First-principles data

Crystal & Symmetry & Functional & Result \\
\hline
HfRu2RhIn2 & P4/mmm & DFT-r2SCAN & modulus of elasticity in shear 94 GPa; Young's modulus 241 GPa \\
Cr(110) on top of MgTiO3(10−14) (ilmenite type) & - & r²SCAN+rVV10 & film–substrate separation 1.25 Å \\
Ti5Ru6Bi2 & I4/mmm & DFT-r2SCAN & crystal density 9.58 g cm⁻³; cohesive energy Ec 5.66 eV per atom; density of states at the Fermi level 0.13 per eV per atom \\
Sc5Co2Bi & P4/mmm & DFT-r2SCAN & bulk modulus B0 72 GPa \\
In0.125Al0.6875Ga0.1875N/In0.125Ga0.875N on GaN(0001) & - & HSE06+SOC & conduction band discontinuity ΔEc (positive if higher in In0.125Ga0.875N) -0.690 eV; computed band gap Eg of In0.125Ga0.875N 2.75 eV \\
InxGa1−xAs (x = 0.5625)/In0.125Al0.8125Ga0.0625As0.6875Sb0.3125 heterostructure (substrate: InP(001)) & - & HSE06+SOC & valence band discontinuity ΔEv (positive if higher in In0.5625Ga0.4375As) 0.0456 eV; computed band gap Eg of In0.5625Ga0.4375As 0.601 eV \\
ZnGeN2(100) deposited on AlInN2(010) [wurtzite (10-10)] & - & r²SCAN+rVV10 with HSE06 band edges & valence band discontinuity ΔEv (positive if higher in ZnGeN2) -0.00672 eV; conduction band discontinuity ΔEc (positive if higher in ZnGeN2) 0.743 eV \\
LiCl(100)/PtS(110) interface, fit 3 & - & r²SCAN+rVV10 & interfacial work of separation 0.428 J m-2; minimum distance across the interface d_min 2.40 Å; potential step due to the interface dipole -1.48 eV \\